First-principles data

* V_Ga near the Al<sub>2</sub>O<sub>3</sub>/In<sub>0.5</sub>Ga<sub>0.5</sub>As(110) interface, 1.0 Å from interface 1 toward the In<sub>0.5</sub>Ga<sub>0.5</sub>As bulk, top (110) In<sub>0.5</sub>Ga<sub>0.5</sub>As/Al<sub>2</sub>O<sub>3</sub> boundary, bonds to 3 As + 1 O: HSE06 (remark: one site in one model; one charge is only metastable; the defect moves or rebonds away from this site; includes a wider rearrangement of the stack; not converged with the cell's size; this method missed its lab check) thermodynamic charge-state transition energy (+3/+2) from the valence band top of In<sub>0.5</sub>Ga<sub>0.5</sub>As -0.17 eV, CTL (+3/+2) depth below the In<sub>0.5</sub>Ga<sub>0.5</sub>As CBM 0.69 eV, thermodynamic transition level ε(+3/+2) relative to the valence band maximum of amorphous Al<sub>2</sub>O<sub>3</sub> 3.93 eV, CTL (+3/+2) depth below the a-Al<sub>2</sub>O<sub>3</sub> CBM 1.51 eV, thermodynamic charge-state transition energy (+3/+1) from the valence band top of In<sub>0.5</sub>Ga<sub>0.5</sub>As -0.23 eV, CTL (+3/+1) depth below the In<sub>0.5</sub>Ga<sub>0.5</sub>As CBM 0.75 eV
* In vacancy near the interface of pseudomorphic In<sub>0.5</sub>Ga<sub>0.5</sub>As on InP(001), 0.8 angstroms inside the InP from interface 1, at a site with 2 As and 2 P bonds: r2SCAN (remark: one site in one model; one charge is only metastable; the defect moves or rebonds away from this site; not converged with the cell's size; the same calculation in HSE06 missed its lab check) thermodynamic charge-state transition energy (+3/+1) from the valence band top of In<sub>0.5</sub>Ga<sub>0.5</sub>As -0.30 eV, thermodynamic charge-state transition energy (+1/0) from the valence band top of In<sub>0.5</sub>Ga<sub>0.5</sub>As 0.54 eV, thermodynamic charge-state transition energy (+1/-2) from the valence band top of In<sub>0.5</sub>Ga<sub>0.5</sub>As 0.26 eV